Simulation summary

| Formula | Space group | Case | Functional | Remark | Result | expt. |
|---|---|---|---|---|---|---|
| KSbSe2 | P2/c | (001) surface, 18.8 Å film | SCAN | doubtful: it includes the strain energy of another functional's geometry | surface energy 0.2 J/m² | - |
| (010) Sn$_{2}$SiGe$_{3}$ surface | Cm | 4.2 Å slab, dangling bonds saturated with H | PBE+D3(BJ) | - | ionization potential 5.0 eV | - |
| ordered SnS$_{1.25}$Se$_{0.75}$ | R3m | Se$_{S}^{0}$ (site 3 of 3), supercell size: 24 atoms | r²SCAN | - | mean outward shift of the defect site's first shell of neighbours 0.013 Å; largest shift of a host atom 0.013 Å | - |
| PbAlGaO$_{4}$ | Cc | - | LDA | doubtful: it includes the strain energy of another functional's geometry | energy of formation -2.3 eV per atom | - |
| vacancy-ordered double perovskite Rb2SnCl6 | Fm-3m | neutral Rb vacancy, 36-atom cell, from the pure elements | PBE+D3(BJ) | doubtful: it includes the strain energy of another functional's geometry | defect formation energy 5.8 eV | - |
| ordered Na$_{0.25}$Li$_{0.75}$H | Pm$\bar{3}$m | - | r²SCAN | - | energy of formation -0.4 eV per atom | - |
| Ge4SeS3 | Cm | In substituting for Ge (site 1 of 3), 1 in 16 | GGA-PBE | - | lattice constant a 11.21 Å; lattice constant b 7.704 Å; lattice constant c 4.098 Å; mean distance from the doped site to its 6 nearest neighbours 2.889 Å; change in volume per atom 1.346 % | - |
| AlAs | - | (10-10) film, ≈14 Å thick, As → P substitution at the outermost As sites | PBE+D3(BJ) | - | electron affinity 4.1 eV | - |
| (11$\bar{2}$0) ordered Hf$_{0.5}$Zr$_{0.5}$Se$_{2}$ surface | R$\bar{3}$m | 9.9 Å thin film | GGA-PBEsol | - | mean distance to the nearest neighbour 2.618 Å; distance between the film's outermost nuclei 9.128 Å; shortest distance between two atoms 2.604 Å | - |
| HgSbSe$_{2}$S | - | sheet | PBEsol+D3 | - | mean electron mass 0.21 electron masses | - |
| BP | I$\bar{4}$m2 | P$_{B}^{0}$, +1.5% biaxial (001) strain, 32-atom supercell, B-rich conditions | GGA-PBEsol | doubtful: it includes the strain energy of another functional's geometry | defect formation energy 3.8 eV | - |
| cubic Ti$_{2}$C | - | - | GGA-PBEsol | - | density of states within about 0.4 eV of the Fermi level 0.527 states/eV per atom | - |
| HfTa$_{2}$Ge$_{2}$Si$_{4}$ | - | (001) film, slab thickness of about 13 Å, indexed in the ordered cell, Si atoms nearest the surface replaced with Ti | GGA-PBEsol | - | density of states within about 0.2 eV of the Fermi level 0.966 states/eV per atom | - |
| ordered Al$_{0.5}$Ga$_{0.5}$P | P$\bar{4}$m2 | - | PBE+D3(BJ) | - | volume 20 Å³ per atom | - |
| alpha-quartz SiO2 | P3221 | (0001) surface, 9.1 Å film | PW91 | doubtful: it includes the strain energy of another functional's geometry | surface energy 2.2 J/m² | SiO2 (quartz, P3121): mean surface energy = 0.78 J/m² (powder) |
| MgCdAlGa3O8 | R3m | - | HSE06@PBE | - | calculated band gap 4.2 eV | - |